Calculated properties

Rb2AcYTe2S2 (P2/m) was studied in HSE06 (remark: doubtful: it includes the strain energy of another functional's geometry), where its energy of mixing from Rb2AcYTe4 and Rb2AcYS4 in the P2/m structure equals 39.87 meV/atom.